First-principles data

Zr2IrAuSn2 intermetallic (#160), (11-20) face, 6.8 Å thick layer / LDA / surface formation energy: 2.1 J/m^2
zinc germanium dinitride (#160), (11-20) face, 8.1 Å thick layer / r²SCAN / surface formation energy: 1.3 J/m^2
rutile hafnium(IV) oxide (#136), (0 0 1) face, 11.2 Å thick layer / WC (remark: doubtful: it includes the strain energy of another functional's geometry) / surface formation energy: 2.1 J/m^2
barium monosilicide (#63), (1 0 0) face, 9.9 Å thick layer / GGA-PBE (remark: doubtful: it includes the strain energy of another functional's geometry) / surface formation energy: 0.7 J/m^2
Au3CuSn4 (C2/m), (100) surface, 16.5 Å film / PET-OMAD-S (machine-learned potential) / surface formation energy: 1.0 J/m^2
chalcostibite copper antimony disulphide, (1 0 0) face, 9.0 Å thick layer / GGA-PBE (remark: doubtful: it includes the strain energy of another functional's geometry) / surface formation energy: 0.4 J/m^2
ordered Hf0.5Ti0.5Si (#31), (1 0 0) face, 7.4 Å thick layer / PW91 (remark: doubtful: it includes the strain energy of another functional's geometry) / surface formation energy: 1.9 J/m^2
titanium molybdenum silicide (TiMoSi2) (#11), (1 1 0) face, 9.2 Å thick layer / optB88-vdW / surface formation energy: 2.1 J/m^2
sodium indium fluoride (NaInF4) (#166), (11-20) face, 5.8 Å thick layer / LDA (remark: doubtful: it includes the strain energy of another functional's geometry) / surface formation energy: 0.4 J/m^2
ordered TiGa0.5Al0.5 (#47), (1 1 0) face, 4.6 Å thick layer / GGA-PBEsol / surface formation energy: 1.9 J/m^2
LaNiGa2 intermetallic (#65), (1 0 0) face, 8.5 Å thick layer / PET-OMat-S (machine-learned potential) / surface formation energy: 1.0 J/m^2
SnSe2 (I-42d), (110) surface, 13.4 Å film / r²SCAN / surface formation energy: 0.5 J/m^2
B3 aluminium arsenide, (1 1 0) face, 10.0 Å thick layer / vdW-DF / surface formation energy: 0.8 J/m^2
PtCu3 intermetallic (#10), (1 0 0) face, 8.4 Å thick layer / EAM (force field) / surface formation energy: 2.3 J/m^2
CuZnSn intermetallic (#69), (1 1 0) face, 6.8 Å thick layer / PET-MAD-S 1.6 (machine-learned potential) / surface formation energy: 0.8 J/m^2
RuNiCu3 intermetallic (#107), (1 1 0) face, 5.3 Å thick layer / MACE-MPA-0 (machine-learned potential) / surface formation energy: 1.7 J/m^2
cobalt manganese arsenide (CoMnAs2) (#31), (1 0 0) face, 6.9 Å thick layer / SevenNet-0 (machine-learned potential) / surface formation energy: 1.2 J/m^2
L11 NiCu, (10-10) face, 3.6 Å thick layer / PET-OMat-S (machine-learned potential) / surface formation energy: 2.1 J/m^2
cerium titanium sulfide (CeTiS2) (#166), (11-20) face, 7.5 Å thick layer / MACE-MPA-0 (machine-learned potential) / surface formation energy: 0.8 J/m^2
NbTi intermetallic (#65), (1 0 0) face, 6.4 Å thick layer / rev-vdW-DF2 (remark: doubtful: it includes the strain energy of another functional's geometry) / surface formation energy: 2.2 J/m^2
Sn2GeSeTe2 (#156), (11-20) face, 6.5 Å thick layer / GGA-PBE / surface formation energy: 0.3 J/m^2
cadmium mercury zinc telluride (CdHgZnTe3) (#44), (0 1 0) face, 6.7 Å thick layer / GGA-PBE (remark: doubtful: it includes the strain energy of another functional's geometry) / surface formation energy: 0.2 J/m^2
Sr2HfTiO6 (I4/m), (100) surface, 8.4 Å film / PBE+U (remark: doubtful: it includes the strain energy of another functional's geometry) / surface formation energy: 1.2 J/m^2
zirconium carbide (Zr3C2) (#167), (0001) face, 5.4 Å thick layer / r²SCAN / surface formation energy: 2.5 J/m^2
dimagnesium plumbide (#225), (1 1 1) face, 15.9 Å thick layer / PW91 (remark: doubtful: it includes the strain energy of another functional's geometry) / surface formation energy: 0.4 J/m^2
anti-CdI2-type ditantalum carbide, (10-10) face, 13.4 Å thick layer / GGA-PBEsol / surface formation energy: 3.9 J/m^2
copper aluminum hydride (CuAlH4) (#65), (1 0 0) face, 8.8 Å thick layer / MACE-MPA-0 (machine-learned potential) / surface formation energy: 0.7 J/m^2
RbNaClI (#99), (1 1 0) face, 9.7 Å thick layer / GGA-PBE / surface formation energy: 0.1 J/m^2
manganese niobium carbide (MnNbC2) (#194), (10-10) face, 7.3 Å thick layer / GGA-PBE (remark: doubtful: it includes the strain energy of another functional's geometry) / surface formation energy: 2.0 J/m^2
HfWCN (P3m1), (11-20) surface, 8.9 Å film / LDA (remark: doubtful: it includes the strain energy of another functional's geometry) / surface formation energy: 3.4 J/m^2
epsilon-tantalum(III) nitride (#189), (10-10) face, 16.5 Å thick layer / GGA-PBE (remark: doubtful: it includes the strain energy of another functional's geometry) / surface formation energy: 2.7 J/m^2
strontium dihydride (#225), (1 1 0) face, 10.4 Å thick layer / LDA (remark: doubtful: it includes the strain energy of another functional's geometry) / surface formation energy: 0.6 J/m^2